Compound & Space group & Case & Theory & Remark & Result \\
\hline
CuAu-I-type MnIr & - & isolated Bi solute atom & r²SCAN & it replaces Ir & solution enthalpy at the solid solubility limit 1.55 eV; ΔV on adding the solute 12.9 Å³ per solute atom \\
ordered W0.5Mo0.5 & Fd-3m, #227 & isolated Fe solute atom & r²SCAN & it replaces Mo & solution enthalpy at the solid solubility limit 0.67 eV; ΔV on adding the solute -2.8 Å³ per solute atom; solute magnetic moment 2.9 μB \\
BaAu3Ge & P4/nmm & dilute Nb solute & r²SCAN & it replaces Au & solution enthalpy at the solid solubility limit 1.83 eV; ΔV on adding the solute 6.6 Å³ per solute atom; solute magnetic moment 1.0 μB \\
CaGaN & P4/nmm, #129 & isolated Al solute atom & r²SCAN & it replaces Ga & solution enthalpy at the solid solubility limit 1.50 eV; ΔV on adding the solute 0.6 Å³ per solute atom \\
LaRh3Si2 & Imma, #74 & isolated P solute atom & r²SCAN & it replaces Si & solution enthalpy at the solid solubility limit 0.20 eV; ΔV on adding the solute -1.3 Å³ per solute atom \\
tetragonal Fe2B & I4/mcm, #140 & isolated Al solute atom & r²SCAN & it replaces Fe & solution enthalpy at the solid solubility limit 0.35 eV; ΔV on adding the solute 1.0 Å³ per solute atom \\
Heusler Co2MnSi & - & isolated As solute atom & r²SCAN & it replaces Si & solution enthalpy at the solid solubility limit 0.16 eV; ΔV on adding the solute 3.3 Å³ per solute atom \\
pyrite-type PtBi2 & - & isolated Co solute atom & r²SCAN+rVV10 & it replaces Pt & solution enthalpy at the solid solubility limit 0.85 eV; ΔV on adding the solute -10.0 Å³ per solute atom \\